Calculated properties

At the r²SCAN+rVV10 level, CaMnPbSe3 [Cmcm, #63] shows a barycentre of the filled part of the Se 4p band referenced to the valence band edge Ev of -2.01 eV.
At the r²SCAN+U+rVV10 level, Br6CsMoTl2 [P21/c, #14] shows a barycentre of the filled part of the Mo 4d band referenced to the valence band edge Ev of -2.80 eV, a per-atom electron population of the occupied Br(4p) states of 5.4 and a barycentre of the filled part of the Br 4p band referenced to the valence band edge Ev of -2.07 eV.
At the r²SCAN+rVV10 level, As4Ba2In2Mg [C2/m, #12] shows a barycentre of the filled part of the As 4s band referenced to the valence band edge Ev of -10.50 eV, a per-atom electron population of the occupied As(4p) states of 4.3 and a barycentre of the filled part of the As 4p band referenced to the valence band edge Ev of -2.50 eV.
According to r²SCAN+rVV10, Cu3K3Nb2Se8 [C2/c, #15] has a barycentre of the filled part of the Se 4p band referenced to the valence band edge Ev of -2.53 eV.
At the r²SCAN+rVV10 level, LuAg3Cl6 [R-3] shows a barycentre of the filled part of the Cl 3p band referenced to the valence band edge Ev of -2.79 eV.
According to r²SCAN, LaMgAuP2 [P3m1] has a barycentre of the filled part of the P 3p band referenced to the valence band edge Ev of -3.07 eV.
At the r²SCAN+U level, Ag2CeCl6Cs [R-3, #148] shows a barycentre of the filled part of the Ce 4f band referenced to the valence band edge Ev of -0.19 eV, a per-atom electron population of the occupied Cl(3p) states of 5.5 and a barycentre of the filled part of the Cl 3p band referenced to the valence band edge Ev of -3.18 eV.
According to r²SCAN+rVV10, CuSbS2 [Pnma] has a barycentre of the filled part of the S 3p band referenced to the valence band edge Ev of -3.72 eV.